Relaxed structures from a DFT study of the reaction GeH3* → GeH2* + H* (decomposition of an adsorbed fragment; the group's H moves to a surface Ge atom that is three or more bonds from its site) at the two atoms of one dimer (Ge-GeH3 and Ge-H) on otherwise clean Ge(001)-2×1

They can include metastable forms and reference structures, such as a clean host or a free molecule. Learned potentials proposed many of the starting structures, and made any amorphous part.

A slab (Ge113H36), relaxed in r2SCAN+rVV10 with the first 64 atoms held:
149
Lattice="16.001 0 0 0 16.001 0 0 0 25" pbc="T T F"
H 2 0.829 6
H 6 0.829 6
H 10.001 0.829 6
H 14.001 0.829 6
H 2 3.171 6
H 6 3.171 6
H 10.001 3.171 6
H 14.001 3.171 6
H 2 4.829 6
H 6 4.829 6
H 10.001 4.829 6
H 14.001 4.829 6
H 2 7.171 6
H 6 7.171 6
H 10.001 7.171 6
H 14.001 7.171 6
H 2 8.83 6
H 6 8.83 6
H 10.001 8.83 6
H 14.001 8.83 6
H 2 11.172 6
H 6 11.172 6
H 10.001 11.172 6
H 14.001 11.172 6
H 2 12.83 6
H 6 12.83 6
H 10.001 12.83 6
H 14.001 12.83 6
H 2 15.172 6
H 6 15.172 6
H 10.001 15.172 6
H 14.001 15.172 6
Ge 2 2 7
Ge 6 2 7
Ge 10.001 2 7
Ge 14.001 2 7
Ge 2 6 7
Ge 6 6 7
Ge 10.001 6 7
Ge 14.001 6 7
Ge 2 10.001 7
Ge 6 10.001 7
Ge 10.001 10.001 7
Ge 14.001 10.001 7
Ge 2 14.001 7
Ge 6 14.001 7
Ge 10.001 14.001 7
Ge 14.001 14.001 7
Ge 0 2 8.414
Ge 4 2 8.414
Ge 8.001 2 8.414
Ge 12.001 2 8.414
Ge 0 6 8.414
Ge 4 6 8.414
Ge 8.001 6 8.414
Ge 12.001 6 8.414
Ge 0 10.001 8.414
Ge 4 10.001 8.414
Ge 8.001 10.001 8.414
Ge 12.001 10.001 8.414
Ge 0 14.001 8.414
Ge 4 14.001 8.414
Ge 8.001 14.001 8.414
Ge 12.001 14.001 8.414
Ge 4.021 0.001 9.832
Ge 7.944 0 9.829
Ge 15.935 0 9.825
Ge 4.054 3.994 9.813
Ge 7.999 4.002 9.833
Ge 12.043 4.01 9.84
Ge 15.991 3.996 9.817
Ge 4.011 8 9.819
Ge 7.952 8 9.818
Ge 12.033 8.001 9.82
Ge 15.941 8.001 9.82
Ge 4.05 12.007 9.81
Ge 7.997 11.998 9.828
Ge 12.05 11.994 9.835
Ge 15.991 12.006 9.814
Ge 12.013 15.998 9.829
Ge 1.967 0.003 11.142
Ge 2.032 3.997 11.142
Ge 1.97 7.998 11.144
Ge 9.985 7.979 11.138
Ge 2.029 12.005 11.142
Ge 9.974 0.008 11.158
Ge 10.017 4.014 11.208
Ge 10.022 11.975 11.192
Ge 5.981 0.016 11.342
Ge 13.969 0.007 11.334
Ge 6.018 3.965 11.3
Ge 14.035 3.981 11.307
Ge 5.98 7.993 11.307
Ge 13.982 7.994 11.334
Ge 6.017 12.033 11.294
Ge 14.037 12.022 11.309
Ge 1.999 2 12.537
Ge 1.997 5.998 12.533
Ge 1.999 10.002 12.525
Ge 2 14.003 12.533
Ge 9.977 1.991 12.563
Ge 10.069 6.058 12.593
Ge 10.083 9.929 12.56
Ge 10.01 13.997 12.551
Ge 5.968 5.969 12.725
Ge 5.945 10.027 12.712
Ge 6.034 2.005 12.824
Ge 13.978 2.002 12.797
Ge 14.003 5.965 12.759
Ge 14.025 10.033 12.75
Ge 5.999 14.007 12.791
Ge 14.001 14.006 12.79
Ge 8.027 10.062 14.027
Ge 0.076 1.871 14.122
Ge 3.922 2.135 14.124
Ge 11.898 2.175 14.147
Ge 3.92 5.856 14.118
Ge 8.042 5.874 14.052
Ge 11.954 5.858 14.137
Ge 0.077 6.12 14.112
Ge 0.088 9.877 14.114
Ge 3.91 10.14 14.12
Ge 11.968 10.09 14.116
Ge 3.912 13.88 14.126
Ge 11.919 13.905 14.145
Ge 0.086 14.134 14.128
Ge 8.08 14.189 14.144
Ge 8.133 1.952 14.158
Ge 3.013 0.011 14.913
Ge 11.004 0.04 14.918
Ge 0.981 3.997 14.911
Ge 3.032 7.994 14.89
Ge 0.987 12.005 14.91
Ge 9.066 12.105 14.93
Ge 8.384 7.979 15.171
Ge 12.092 7.983 15.348
Ge 8.861 3.968 15.383
Ge 0.622 0.005 15.738
Ge 8.618 0.05 15.741
Ge 3.376 3.996 15.741
Ge 0.631 7.997 15.718
Ge 3.381 12.008 15.74
Ge 11.444 11.982 15.711
Ge 11.408 4.027 15.798
H 13.333 8.007 16.274
H 8.112 4.037 16.733
Ge 10.131 7.999 16.813
H 10.03 6.747 17.685
H 10.039 9.256 17.679

A slab (Ge113H36), relaxed in r2SCAN+rVV10 with the first 64 atoms held:
149
Lattice="16.001 0 0 0 16.001 0 0 0 25" pbc="T T F"
H 2 0.829 6
H 6 0.829 6
H 10.001 0.829 6
H 14.001 0.829 6
H 2 3.171 6
H 6 3.171 6
H 10.001 3.171 6
H 14.001 3.171 6
H 2 4.829 6
H 6 4.829 6
H 10.001 4.829 6
H 14.001 4.829 6
H 2 7.171 6
H 6 7.171 6
H 10.001 7.171 6
H 14.001 7.171 6
H 2 8.83 6
H 6 8.83 6
H 10.001 8.83 6
H 14.001 8.83 6
H 2 11.172 6
H 6 11.172 6
H 10.001 11.172 6
H 14.001 11.172 6
H 2 12.83 6
H 6 12.83 6
H 10.001 12.83 6
H 14.001 12.83 6
H 2 15.172 6
H 6 15.172 6
H 10.001 15.172 6
H 14.001 15.172 6
Ge 2 2 7
Ge 6 2 7
Ge 10.001 2 7
Ge 14.001 2 7
Ge 2 6 7
Ge 6 6 7
Ge 10.001 6 7
Ge 14.001 6 7
Ge 2 10.001 7
Ge 6 10.001 7
Ge 10.001 10.001 7
Ge 14.001 10.001 7
Ge 2 14.001 7
Ge 6 14.001 7
Ge 10.001 14.001 7
Ge 14.001 14.001 7
Ge 0 2 8.414
Ge 4 2 8.414
Ge 8.001 2 8.414
Ge 12.001 2 8.414
Ge 0 6 8.414
Ge 4 6 8.414
Ge 8.001 6 8.414
Ge 12.001 6 8.414
Ge 0 10.001 8.414
Ge 4 10.001 8.414
Ge 8.001 10.001 8.414
Ge 12.001 10.001 8.414
Ge 0 14.001 8.414
Ge 4 14.001 8.414
Ge 8.001 14.001 8.414
Ge 12.001 14.001 8.414
Ge 4.012 0 9.823
Ge 7.933 0 9.824
Ge 12.021 0 9.83
Ge 15.942 0 9.823
Ge 0 3.994 9.812
Ge 4.04 3.995 9.815
Ge 7.986 4.004 9.834
Ge 12.056 4.008 9.838
Ge 4.001 8 9.82
Ge 7.934 8.001 9.819
Ge 12.041 8 9.824
Ge 15.955 8 9.821
Ge 0.001 12.008 9.813
Ge 4.04 12.006 9.815
Ge 7.988 11.998 9.834
Ge 12.056 11.993 9.838
Ge 9.967 0 11.141
Ge 9.975 8 11.121
Ge 1.971 15.999 11.144
Ge 2.022 4.01 11.158
Ge 10.022 4.026 11.189
Ge 1.971 7.999 11.161
Ge 2.023 11.991 11.159
Ge 10.023 11.977 11.19
Ge 5.97 0 11.332
Ge 13.979 0 11.336
Ge 6.007 3.983 11.303
Ge 14.048 3.984 11.306
Ge 5.966 8 11.315
Ge 13.995 8 11.335
Ge 6.008 12.018 11.303
Ge 14.049 12.017 11.306
Ge 2.003 1.996 12.527
Ge 10.008 1.998 12.545
Ge 2.033 5.999 12.542
Ge 2.033 10 12.54
Ge 2.002 14.003 12.531
Ge 10.008 14.005 12.548
Ge 10.081 6.069 12.571
Ge 10.084 9.933 12.568
Ge 5.901 5.978 12.743
Ge 5.901 10.023 12.743
Ge 5.986 2.001 12.792
Ge 14.034 2.002 12.793
Ge 14.074 5.966 12.758
Ge 14.076 10.034 12.759
Ge 5.986 14 12.79
Ge 14.034 13.999 12.792
Ge 8.009 5.954 14.025
Ge 8.011 10.044 14.02
Ge 8.079 1.843 14.131
Ge 0.113 1.877 14.141
Ge 3.905 2.136 14.134
Ge 11.937 2.116 14.123
Ge 11.991 5.906 14.096
Ge 0.128 6.155 14.135
Ge 0.13 9.848 14.134
Ge 11.992 10.095 14.096
Ge 3.907 13.864 14.136
Ge 11.939 13.886 14.125
Ge 0.111 14.125 14.145
Ge 8.077 14.159 14.133
Ge 3.866 5.941 14.151
Ge 3.864 10.059 14.152
Ge 3.018 0 14.916
Ge 11.025 0.001 14.936
Ge 9.067 3.924 14.924
Ge 1.022 4.016 14.897
Ge 1.02 11.987 14.901
Ge 9.065 12.076 14.921
Ge 8.366 8 15.242
Ge 3.239 8 15.347
Ge 12.118 8.001 15.351
Ge 3.397 4.022 15.722
Ge 11.444 4.026 15.699
Ge 3.397 11.978 15.723
Ge 11.442 11.976 15.695
Ge 0.629 0.001 15.751
Ge 8.624 0 15.763
Ge 0.675 8.001 15.774
H 13.373 7.997 16.259
H 3.938 8 16.727
Ge 10.163 8.003 16.828
H 10.089 6.753 17.706
H 10.087 9.257 17.701

A slab (Ge113H36), relaxed in r2SCAN+rVV10 with the first 64 atoms held:
149
Lattice="16.001 0 0 0 16.001 0 0 0 25" pbc="T T F"
H 2 0.829 6
H 6 0.829 6
H 10.001 0.829 6
H 14.001 0.829 6
H 2 3.171 6
H 6 3.171 6
H 10.001 3.171 6
H 14.001 3.171 6
H 2 4.829 6
H 6 4.829 6
H 10.001 4.829 6
H 14.001 4.829 6
H 2 7.171 6
H 6 7.171 6
H 10.001 7.171 6
H 14.001 7.171 6
H 2 8.83 6
H 6 8.83 6
H 10.001 8.83 6
H 14.001 8.83 6
H 2 11.172 6
H 6 11.172 6
H 10.001 11.172 6
H 14.001 11.172 6
H 2 12.83 6
H 6 12.83 6
H 10.001 12.83 6
H 14.001 12.83 6
H 2 15.172 6
H 6 15.172 6
H 10.001 15.172 6
H 14.001 15.172 6
Ge 2 2 7
Ge 6 2 7
Ge 10.001 2 7
Ge 14.001 2 7
Ge 2 6 7
Ge 6 6 7
Ge 10.001 6 7
Ge 14.001 6 7
Ge 2 10.001 7
Ge 6 10.001 7
Ge 10.001 10.001 7
Ge 14.001 10.001 7
Ge 2 14.001 7
Ge 6 14.001 7
Ge 10.001 14.001 7
Ge 14.001 14.001 7
Ge 0 2 8.414
Ge 4 2 8.414
Ge 8.001 2 8.414
Ge 12.001 2 8.414
Ge 0 6 8.414
Ge 4 6 8.414
Ge 8.001 6 8.414
Ge 12.001 6 8.414
Ge 0 10.001 8.414
Ge 4 10.001 8.414
Ge 8.001 10.001 8.414
Ge 12.001 10.001 8.414
Ge 0 14.001 8.414
Ge 4 14.001 8.414
Ge 8.001 14.001 8.414
Ge 12.001 14.001 8.414
Ge 15.933 0 9.825
Ge 4.061 4.003 9.831
Ge 7.984 4 9.829
Ge 12.036 4.007 9.844
Ge 15.971 4.002 9.832
Ge 4.01 7.993 9.816
Ge 7.954 7.997 9.815
Ge 12.041 7.983 9.803
Ge 15.947 7.997 9.821
Ge 4.056 12.01 9.813
Ge 7.985 12.007 9.814
Ge 12.076 12.015 9.803
Ge 15.994 12.003 9.824
Ge 4.022 15.997 9.836
Ge 7.942 15.999 9.834
Ge 11.995 15.995 9.838
Ge 1.966 0.002 11.144
Ge 2.023 4.002 11.144
Ge 1.973 8.001 11.147
Ge 10.004 7.955 11.101
Ge 2.036 12.003 11.147
Ge 10.045 12.04 11.099
Ge 10 4.02 11.192
Ge 9.955 15.975 11.191
Ge 13.961 0.004 11.332
Ge 6.035 4.002 11.344
Ge 14.009 4.01 11.347
Ge 5.973 7.986 11.299
Ge 13.985 7.986 11.324
Ge 6.018 12.027 11.305
Ge 14.032 12.003 11.317
Ge 5.984 15.989 11.356
Ge 10.122 9.998 12.346
Ge 1.993 2.002 12.533
Ge 1.988 6 12.536
Ge 2.027 10.002 12.537
Ge 1.991 14.004 12.536
Ge 9.986 1.996 12.554
Ge 9.979 6.026 12.593
Ge 9.932 13.966 12.587
Ge 5.986 10.002 12.701
Ge 5.996 2 12.808
Ge 13.989 2.001 12.802
Ge 5.993 6.016 12.807
Ge 13.965 6.006 12.823
Ge 14.04 9.999 12.76
Ge 6.02 13.987 12.837
Ge 14.001 13.997 12.785
Ge 8.19 10.017 13.741
Ge 11.917 9.992 14.003
Ge 0.081 1.874 14.131
Ge 3.902 2.13 14.133
Ge 3.901 5.872 14.129
Ge 0.073 6.137 14.133
Ge 0.107 9.873 14.123
Ge 3.95 10.132 14.131
Ge 3.907 13.871 14.128
Ge 11.896 13.954 14.108
Ge 0.081 14.129 14.137
Ge 8.081 1.865 14.155
Ge 11.902 2.142 14.15
Ge 11.853 5.932 14.158
Ge 8.05 6.117 14.226
Ge 8.09 14.025 14.25
Ge 0.977 4.007 14.917
Ge 3.026 8.009 14.914
Ge 0.995 12.001 14.917
Ge 3.006 15.998 14.919
Ge 10.953 0.036 14.957
Ge 9.023 3.982 14.979
Ge 11.27 8.033 15.303
Ge 8.778 8.266 15.347
Ge 8.703 11.804 15.33
Ge 11.201 11.927 15.313
Ge 0.615 0.003 15.746
Ge 3.368 4.002 15.746
Ge 0.634 8.007 15.742
Ge 3.389 12.002 15.743
Ge 11.406 4.026 15.753
Ge 8.585 15.986 15.782
H 11.793 8.128 16.749
H 11.78 11.9 16.739
H 6.503 9.998 17.043
Ge 8.041 10.024 16.988
H 8.571 10.028 18.431

A slab (Ge113H38), relaxed in r2SCAN+rVV10 with the first 64 atoms held:
151
Lattice="16.001 0 0 0 16.001 0 0 0 25" pbc="T T F"
H 2 0.829 6
H 6 0.829 6
H 10.001 0.829 6
H 14.001 0.829 6
H 2 3.171 6
H 6 3.171 6
H 10.001 3.171 6
H 14.001 3.171 6
H 2 4.829 6
H 6 4.829 6
H 10.001 4.829 6
H 14.001 4.829 6
H 2 7.171 6
H 6 7.171 6
H 10.001 7.171 6
H 14.001 7.171 6
H 2 8.83 6
H 6 8.83 6
H 10.001 8.83 6
H 14.001 8.83 6
H 2 11.172 6
H 6 11.172 6
H 10.001 11.172 6
H 14.001 11.172 6
H 2 12.83 6
H 6 12.83 6
H 10.001 12.83 6
H 14.001 12.83 6
H 2 15.172 6
H 6 15.172 6
H 10.001 15.172 6
H 14.001 15.172 6
Ge 2 2 7
Ge 6 2 7
Ge 10.001 2 7
Ge 14.001 2 7
Ge 2 6 7
Ge 6 6 7
Ge 10.001 6 7
Ge 14.001 6 7
Ge 2 10.001 7
Ge 6 10.001 7
Ge 10.001 10.001 7
Ge 14.001 10.001 7
Ge 2 14.001 7
Ge 6 14.001 7
Ge 10.001 14.001 7
Ge 14.001 14.001 7
Ge 0 2 8.414
Ge 4 2 8.414
Ge 8.001 2 8.414
Ge 12.001 2 8.414
Ge 0 6 8.414
Ge 4 6 8.414
Ge 8.001 6 8.414
Ge 12.001 6 8.414
Ge 0 10.001 8.414
Ge 4 10.001 8.414
Ge 8.001 10.001 8.414
Ge 12.001 10.001 8.414
Ge 0 14.001 8.414
Ge 4 14.001 8.414
Ge 8.001 14.001 8.414
Ge 12.001 14.001 8.414
Ge 4.027 0.003 9.838
Ge 7.946 0.003 9.835
Ge 11.995 0.008 9.836
Ge 15.938 0.001 9.824
Ge 4.056 3.991 9.813
Ge 7.984 3.994 9.814
Ge 12.072 3.985 9.804
Ge 15.992 3.999 9.826
Ge 4.016 8.008 9.818
Ge 7.959 8.005 9.817
Ge 12.045 8.016 9.8
Ge 15.954 8.003 9.819
Ge 4.061 11.998 9.832
Ge 7.977 12 9.828
Ge 12.022 11.992 9.842
Ge 15.972 12 9.833
Ge 1.969 0 11.145
Ge 2.035 4.002 11.147
Ge 10.043 3.958 11.103
Ge 1.978 8.003 11.147
Ge 10.015 8.042 11.101
Ge 2.023 12.004 11.146
Ge 9.961 0.02 11.192
Ge 9.987 11.976 11.192
Ge 13.963 0.003 11.324
Ge 6.016 3.974 11.305
Ge 14.027 3.999 11.32
Ge 5.978 8.021 11.305
Ge 13.99 8.009 11.316
Ge 6.03 12 11.349
Ge 13.999 11.992 11.336
Ge 5.989 0.007 11.361
Ge 10.118 6.001 12.347
Ge 1.99 2.001 12.533
Ge 2.028 6.003 12.54
Ge 1.99 10.004 12.535
Ge 1.992 14.004 12.539
Ge 9.947 14.003 12.537
Ge 9.924 2.03 12.591
Ge 9.952 9.962 12.579
Ge 5.988 5.998 12.697
Ge 6.018 2.014 12.838
Ge 13.999 2.003 12.791
Ge 14.037 6.004 12.764
Ge 6.002 9.988 12.817
Ge 13.984 9.992 12.805
Ge 6.011 14.002 12.817
Ge 13.999 14.004 12.784
Ge 8.188 5.992 13.744
Ge 11.91 6.007 14.004
Ge 0.083 1.868 14.137
Ge 3.903 2.127 14.126
Ge 11.89 2.059 14.115
Ge 3.955 5.868 14.132
Ge 0.106 6.126 14.123
Ge 0.079 9.861 14.136
Ge 11.859 9.981 14.102
Ge 3.903 10.129 14.126
Ge 3.909 13.869 14.133
Ge 11.886 13.965 14.089
Ge 0.078 14.126 14.136
Ge 8.076 9.929 14.204
Ge 8.107 14.089 14.15
Ge 8.083 1.982 14.261
Ge 0.996 3.998 14.916
Ge 3.029 7.991 14.913
Ge 0.977 11.993 14.919
Ge 3.007 15.998 14.921
Ge 10.896 0.012 14.983
Ge 11.192 4.081 15.318
Ge 8.694 4.206 15.335
Ge 8.731 7.762 15.343
Ge 11.227 7.945 15.316
Ge 8.699 12.017 15.361
Ge 11.196 11.981 15.356
Ge 3.389 3.997 15.742
Ge 0.636 7.989 15.744
Ge 3.367 11.998 15.744
Ge 0.615 15.997 15.749
Ge 8.533 15.995 15.769
H 11.776 4.109 16.742
H 11.785 7.888 16.75
H 8.228 12.033 16.826
H 11.767 12.013 16.784
Ge 8.03 5.988 16.986
H 6.493 6.001 17.055
H 8.572 5.989 18.426

A slab (Ge113H36), relaxed in r2SCAN+rVV10 with the first 64 atoms held:
149
Lattice="16.001 0 0 0 16.001 0 0 0 25" pbc="T T F"
H 2 0.829 6
H 6 0.829 6
H 10.001 0.829 6
H 14.001 0.829 6
H 2 3.171 6
H 6 3.171 6
H 10.001 3.171 6
H 14.001 3.171 6
H 2 4.829 6
H 6 4.829 6
H 10.001 4.829 6
H 14.001 4.829 6
H 2 7.171 6
H 6 7.171 6
H 10.001 7.171 6
H 14.001 7.171 6
H 2 8.83 6
H 6 8.83 6
H 10.001 8.83 6
H 14.001 8.83 6
H 2 11.172 6
H 6 11.172 6
H 10.001 11.172 6
H 14.001 11.172 6
H 2 12.83 6
H 6 12.83 6
H 10.001 12.83 6
H 14.001 12.83 6
H 2 15.172 6
H 6 15.172 6
H 10.001 15.172 6
H 14.001 15.172 6
Ge 2 2 7
Ge 6 2 7
Ge 10.001 2 7
Ge 14.001 2 7
Ge 2 6 7
Ge 6 6 7
Ge 10.001 6 7
Ge 14.001 6 7
Ge 2 10.001 7
Ge 6 10.001 7
Ge 10.001 10.001 7
Ge 14.001 10.001 7
Ge 2 14.001 7
Ge 6 14.001 7
Ge 10.001 14.001 7
Ge 14.001 14.001 7
Ge 0 2 8.414
Ge 4 2 8.414
Ge 8.001 2 8.414
Ge 12.001 2 8.414
Ge 0 6 8.414
Ge 4 6 8.414
Ge 8.001 6 8.414
Ge 12.001 6 8.414
Ge 0 10.001 8.414
Ge 4 10.001 8.414
Ge 8.001 10.001 8.414
Ge 12.001 10.001 8.414
Ge 0 14.001 8.414
Ge 4 14.001 8.414
Ge 8.001 14.001 8.414
Ge 12.001 14.001 8.414
Ge 4.027 0.003 9.836
Ge 7.948 0.003 9.836
Ge 11.992 0.008 9.839
Ge 15.939 0.001 9.822
Ge 4.056 3.991 9.812
Ge 7.984 3.994 9.815
Ge 12.073 3.985 9.805
Ge 15.992 3.999 9.825
Ge 4.014 8.008 9.815
Ge 7.959 8.005 9.819
Ge 12.043 8.016 9.802
Ge 15.954 8.003 9.818
Ge 4.062 11.998 9.832
Ge 7.977 12 9.829
Ge 12.023 11.992 9.843
Ge 15.973 12 9.831
Ge 1.97 0.001 11.142
Ge 2.035 4.003 11.146
Ge 10.043 3.954 11.105
Ge 1.978 8.002 11.146
Ge 10.017 8.046 11.111
Ge 2.023 12.005 11.145
Ge 9.961 0.023 11.203
Ge 9.989 11.981 11.195
Ge 13.965 0.002 11.321
Ge 6.015 3.972 11.306
Ge 14.029 3.998 11.319
Ge 5.973 8.022 11.3
Ge 13.99 8.007 11.313
Ge 14.002 11.991 11.334
Ge 5.987 0.007 11.357
Ge 6.03 12 11.351
Ge 10.114 5.994 12.349
Ge 1.99 2.001 12.531
Ge 2.026 6.003 12.539
Ge 1.99 10.005 12.533
Ge 1.992 14.005 12.537
Ge 9.915 2.041 12.608
Ge 9.943 9.976 12.59
Ge 9.938 13.999 12.552
Ge 5.981 6.001 12.692
Ge 6.015 2.012 12.838
Ge 14.004 2.001 12.787
Ge 14.038 6.002 12.761
Ge 5.999 9.984 12.815
Ge 13.987 9.991 12.802
Ge 6.007 14.005 12.817
Ge 14.002 14.003 12.781
Ge 8.178 5.999 13.741
Ge 11.919 5.991 14.01
Ge 0.083 1.866 14.135
Ge 3.9 2.125 14.125
Ge 11.905 2.06 14.12
Ge 3.953 5.866 14.131
Ge 0.106 6.124 14.121
Ge 0.079 9.858 14.133
Ge 11.87 9.984 14.107
Ge 3.901 10.126 14.124
Ge 3.907 13.868 14.132
Ge 11.9 13.946 14.098
Ge 0.079 14.126 14.133
Ge 8.065 9.927 14.213
Ge 8.093 14.097 14.159
Ge 8.069 1.975 14.272
Ge 0.993 3.995 14.917
Ge 3.027 7.989 14.913
Ge 0.974 11.991 14.915
Ge 3.005 15.996 14.919
Ge 10.913 0.004 14.963
Ge 11.193 4.07 15.343
Ge 8.674 4.206 15.331
Ge 8.732 7.76 15.344
Ge 11.23 7.94 15.304
Ge 8.682 12.02 15.364
Ge 11.2 11.975 15.391
Ge 3.387 3.995 15.741
Ge 0.633 7.986 15.743
Ge 3.365 11.995 15.742
Ge 0.612 15.995 15.748
Ge 8.549 15.995 15.775
H 11.786 7.891 16.738
H 8.196 12.035 16.824
Ge 8.025 5.99 16.987
H 6.488 6.018 17.067
H 8.578 5.988 18.422
